Calculated properties

We ran r2SCAN on monoclinic Y5Si2 (C2/m) and found that its formation energy is -0.32 eV per atom.